Calculated properties

| Compound | Space group | System | Functional | Result |
|---|---|---|---|---|
| TaMo2B2 | P4/mbm | +1.6% (001) biaxial strain | PBEsol+DMFT | max. long-lived d moment (PM state) 0.095 Bohr magnetons; maximum equal-time d-shell moment 1.710 Bohr magnetons; quasiparticle mass renormalisation 1.060 |
| TiTa7 | P4/mmm | - | PBEsol+DMFT | max. long-lived d moment (PM state) 0.286 Bohr magnetons; maximum equal-time d-shell moment 1.630 Bohr magnetons; quasiparticle mass renormalisation 1.053 |
| Ba3Mn2FeO9 | P3m1 | +1.5% (0001) biaxial strain | PBEsol+DMFT | max. long-lived d moment (PM state) 3.869 Bohr magnetons; maximum equal-time d-shell moment 4.012 Bohr magnetons |
| MnIr8 | I4/mmm | - | PBEsol+DMFT | max. long-lived d moment (PM state) 1.646 Bohr magnetons; maximum equal-time d-shell moment 2.627 Bohr magnetons; quasiparticle mass renormalisation 1.660 |
| Fe2Ni3Cu | P4/mmm | +0.75% (110) biaxial strain | PBEsol+DMFT | max. long-lived d moment (PM state) 2.100 Bohr magnetons; maximum equal-time d-shell moment 2.513 Bohr magnetons |
| TiCo4Pt | F-43m | -1.5% (111) biaxial strain | PBEsol+DMFT | max. long-lived d moment (PM state) 0.622 Bohr magnetons; maximum equal-time d-shell moment 1.609 Bohr magnetons; quasiparticle mass renormalisation 1.899 |
| GaMnIr2 | P4/mmm | - | PBEsol+DMFT | max. long-lived d moment (PM state) 3.546 Bohr magnetons; maximum equal-time d-shell moment 3.714 Bohr magnetons |
| FeSe4 | C2/m | with the lattice vectors of RuSe4 | PBEsol+DMFT | max. long-lived d moment (PM state) 0.583 Bohr magnetons; maximum equal-time d-shell moment 1.693 Bohr magnetons; quasiparticle mass renormalisation 1.593 |
| Fe3Co2Al3 | R3m | pressure: 3 GPa | PBEsol+DMFT | max. long-lived d moment (PM state) 2.252 Bohr magnetons; maximum equal-time d-shell moment 2.563 Bohr magnetons |
| Mn4Fe3Pt | Fmmm | with the lattice vectors of Mn4Fe3Ni | PBEsol+DMFT | max. long-lived d moment (PM state) 1.964 Bohr magnetons; maximum equal-time d-shell moment 2.668 Bohr magnetons |
| Sc2Ti6AsP3 | Amm2 | - | PBEsol+DMFT | max. long-lived d moment (PM state) 0.232 Bohr magnetons; maximum equal-time d-shell moment 1.653 Bohr magnetons; quasiparticle mass renormalisation 1.226 |
| molybdenum diarsenide | C2/m | - | PBEsol+DMFT | max. long-lived d moment (PM state) 0.087 Bohr magnetons; maximum equal-time d-shell moment 1.748 Bohr magnetons; quasiparticle mass renormalisation 1.083 |
| CaRuO4 | I41/amd | -1% (001) biaxial strain | PBEsol+DMFT | max. long-lived d moment (PM state) 1.252 Bohr magnetons; maximum equal-time d-shell moment 1.943 Bohr magnetons |
| Y2NiPdAs2 | Pmc21 | uniaxial [010] strain of -0.8% | PBEsol+DMFT | max. long-lived d moment (PM state) 0.042 Bohr magnetons; maximum equal-time d-shell moment 0.963 Bohr magnetons; quasiparticle mass renormalisation 1.051 |
| ordered MoVS0.5Te3.5 | P3m1 | - | PBEsol+DMFT | max. long-lived d moment (PM state) 0.735 Bohr magnetons; maximum equal-time d-shell moment 2.003 Bohr magnetons; quasiparticle mass renormalisation 1.618 |
| Pt2Mo-type VNi2 | Immm | +4.5% shear strain between [010] and [100] | PBEsol+DMFT | max. long-lived d moment (PM state) 0.223 Bohr magnetons; maximum equal-time d-shell moment 1.900 Bohr magnetons; quasiparticle mass renormalisation 1.399 |
| FePdS2 | P-6m2 | [0001] axis strained by -3%, remaining dimensions unchanged | PBEsol+DMFT | max. long-lived d moment (PM state) 0.484 Bohr magnetons; maximum equal-time d-shell moment 1.728 Bohr magnetons; quasiparticle mass renormalisation 1.474 |
| LiMn3O6 | C2/m | - | PBEsol+DMFT | max. long-lived d moment (PM state) 3.875 Bohr magnetons; maximum equal-time d-shell moment 3.970 Bohr magnetons |
| VS | Pnma | +1.6% uniaxial strain along [100], other dimensions held | PBEsol+DMFT | max. long-lived d moment (PM state) 0.486 Bohr magnetons; maximum equal-time d-shell moment 1.908 Bohr magnetons; quasiparticle mass renormalisation 1.561 |
| CoNiCu3 | Imm2 | pressure: 10 GPa | PBEsol+DMFT | max. long-lived d moment (PM state) 1.038 Bohr magnetons; maximum equal-time d-shell moment 1.602 Bohr magnetons; quasiparticle mass renormalisation 2.612 |
| CoCu3 | Cmmm | with the lattice vectors of CoPt3 | PBEsol+DMFT | max. long-lived d moment (PM state) 1.808 Bohr magnetons; maximum equal-time d-shell moment 1.930 Bohr magnetons |
| FeRhCu2 | P4/mmm | - | PBEsol+DMFT | max. long-lived d moment (PM state) 2.724 Bohr magnetons; maximum equal-time d-shell moment 2.883 Bohr magnetons |
| MnFeIr2Co2Pb2 | P-4m2 | - | PBEsol+DMFT | max. long-lived d moment (PM state) 3.897 Bohr magnetons; maximum equal-time d-shell moment 4.002 Bohr magnetons |
| TiMn2In | P4/mmm | - | PBEsol+DMFT | max. long-lived d moment (PM state) 1.824 Bohr magnetons; maximum equal-time d-shell moment 2.588 Bohr magnetons; quasiparticle mass renormalisation 3.854 |
| Hf2Ti2Cr3N7 | R3m | pressure: 3 GPa | PBEsol+DMFT | max. long-lived d moment (PM state) 1.901 Bohr magnetons; maximum equal-time d-shell moment 2.434 Bohr magnetons |
| MnCoFe2 | P4/mmm | [001] axis strained by +1.5%, remaining dimensions unchanged | PBEsol+DMFT | max. long-lived d moment (PM state) 1.803 Bohr magnetons; maximum equal-time d-shell moment 2.600 Bohr magnetons |
| CrAu2Ni | I-4m2 | [110] axis strained by -3.6%, remaining dimensions unchanged | PBEsol+DMFT | max. long-lived d moment (PM state) 4.012 Bohr magnetons; maximum equal-time d-shell moment 4.150 Bohr magnetons |
| CoSnF6 | R-3 | - | PBEsol+DMFT | max. long-lived d moment (PM state) 2.922 Bohr magnetons; maximum equal-time d-shell moment 2.936 Bohr magnetons |
| MnFe3PtNi3 | Imm2 | +1% biaxial strain in the (001) plane | PBEsol+DMFT | max. long-lived d moment (PM state) 3.499 Bohr magnetons; maximum equal-time d-shell moment 3.671 Bohr magnetons |
| Sc2IrCo | Fm-3m | - | PBEsol+DMFT | max. long-lived d moment (PM state) 0.326 Bohr magnetons; maximum equal-time d-shell moment 1.445 Bohr magnetons; quasiparticle mass renormalisation 1.580 |
| LaNi3PtGa6 | Amm2 | - | PBEsol+DMFT | max. long-lived d moment (PM state) 0.063 Bohr magnetons; maximum equal-time d-shell moment 0.990 Bohr magnetons; quasiparticle mass renormalisation 1.139 |
| V2CoMg | F-43m | - | PBEsol+DMFT | max. long-lived d moment (PM state) 2.442 Bohr magnetons; maximum equal-time d-shell moment 2.882 Bohr magnetons |